DFT results

We ran r2SCAN+rVV10 on Mn2NiSe3 (P21/m, #11) and found that its C44 is 27.4 GPa, its C55 is 25.7 GPa, its C66 is 18.5 GPa, its C15 is -4.1 GPa, its C25 is -0.6 GPa and its C35 is -0.1 GPa.